DFT results

r2SCAN with HSE06 band edges gives interstitial oxygen (O_i) in monoclinic YSeO3F (P21/m, monoclinic) (under the most favorable growth conditions for the defect) a formation energy (charge +2, Fermi level at VBM) of 1.27 eV and a formation energy (charge 0, Fermi level at VBM) of 1.15 eV.
r2SCAN+rVV10 gives TaC(100) on Ga3PO7(11-20) (remark: this method failed a lab check: work of separation) an ideal work of separation (W_sep) of 1.75 J/m2.